a-InGaZnO4 obtained at a quenching rate of 270 K ps⁻¹, O atom (of a hydroxyl; neighbours Ga at 1.86 Å (which has 4 O), In at 2.20 Å (5 O); H at 0.967 Å; 0.97 Å from the defect) at interstitial H (charge -1; as a hydroxyl; nearest metals Ga at 2.5 Å, In at 2.7 Å, Zn at 3.0 Å, In at 3.4 Å and In at 3.5 Å) / HSE06 ΔSCF on r²SCAN geometries (remark: a learned potential made the glass; it may ionize in a larger cell; metals trap two of the electrons, and in HSE06 such forms are almost never as stable as charge +1; without the cell's charged background, about 0.2 eV higher per unit of positive charge) / O 1s core-level binding energy shift relative to the O average in the defect-free film: 2.14 eV
hydroxylated α-cristobalite SiO2(101) (single silanols, 4.9 OH/nm²), O atom (in C3H9O3Si; bonded to O and Si; accepting an H bond from O) of the adsorbed product of the step O-SiMe3* + O3 → O-SiMe2(OOOMe)* (earlier: SiMe3(NMe2) binds at O-H and loses NMe2 as HNMe2), θ = 0.61 nm⁻² / r²SCAN ΔSCF on r²SCAN+rVV10 geometries (remark: not checked against measurements; the product may have lower forms; less sure, as electrons probably drifted into a level that the hole pulls down) / O 1s binding energy shift relative to O bonded to O in gas-phase O3: -2.76 eV / final-state relaxation contribution to the O 1s chemical shift referenced to O bonded to O in the free O3 molecule: -1.79 eV